Calculated properties

Task: estimate the DFT (r2SCAN) result for Co2SnSi2 (space group #164).
Answer: density 7.045 g/cm³, mean distance to the nearest neighbour 2.273 Å, lattice constant a 4.180 Å, lattice constant c 4.559 Å and mean distance from the Sn site to its 6 nearest neighbours 2.519 Å

Q: What does PET-OMat-S (machine-learned potential) give for L10 NiPd?
A: The bulk modulus is 175 GPa.

Task: estimate the PET-OMat-S (machine-learned potential) result for Ga4PAs2Sb (space group #160).
Answer: energy of formation -0.3 eV per atom

Q: What does DFT (r2SCAN) give for Ga2AlP2As (space group #8) (under uniaxial strain of +1.6% in the [100] direction)?
A: The lattice constant a is 20.64 Å, the lattice constant b is 3.895 Å, the lattice constant c is 6.781 Å, the density is 3.936 g/cm³, the mean distance to the nearest neighbour is 2.385 Å and the shortest distance from Al to its first shell of neighbours is 2.364 Å.

Task: estimate the DFT (PBEsol) result for RbC2N2Br (space group #12) (-2.25% equibiaxial strain in (001), other strain components zero).
Answer: lowest optical phonon at the zone centre (negative if imaginary) -82.49 cm⁻¹, mean electronic relative permittivity 2.331 and long-wavelength refractive index (mean over directions) 1.527

Task: estimate the optB86b-vdW result for As2Se3 (space group P-3m1) (+2.4% biaxial strain in the (0001) plane) (remark: without LO-TO splitting).
Answer: top optical phonon 235 cm⁻¹

Q: What does r²SCAN+SOC give for Ga5PAs3Sb (space group R3m)?
A: The energy of formation is -0.4 eV per atom.

Task: estimate the DFT (PBEsol) result for HfPb2O6 (space group #162) (remark: without LO-TO splitting).
Answer: top optical phonon 653 cm⁻¹

Task: estimate the DFT (PBEsol) result for KAlS2 (space group I-4m2).
Answer: energy of formation -1.2 eV per atom

Q: What does DFT (r2SCAN) give for Be3Hg2ZnS6 (space group #156) (-3.6% equibiaxial strain in (0001), other strain components zero) (remark: without LO-TO splitting)?
A: The top optical phonon is 680 cm⁻¹.

Task: estimate the DFT (PBEsol) result for Pd2PtAl (space group #123).
Answer: calculated band gap 0.0 eV

Q: What does DFT (r2SCAN) give for VRuPtAu (space group #47) (remark: doubtful)?
A: The lowest optical phonon at the zone centre (negative if imaginary) is 92.62 cm⁻¹.

Q: What does DFT (PBEsol) give for HfZrTi2N4 (space group #65)?
A: The bulk modulus is 281 GPa.

Task: estimate the OFR2 result for Y2AsSe (space group Pmmn) (on the lattice of La2AsSe).
Answer: density of states within about 0.2 eV of the Fermi level 0.364 states/eV per atom

Task: estimate the DFT (PBEsol) result for NiB (space group #62).
Answer: bulk modulus 280 GPa

Q: What does DFT (r2SCAN) give for chalcopyrite CuTlTe2 (biaxial ε∥ = -0.5%, (001) plane)?
A: The density of states within about 0.2 eV of the Fermi level is 0.076 states/eV per atom, the energy relative to the unstrained cell is 0.248 meV/atom and the mean in-plane stress, positive in tension is -0.263 GPa.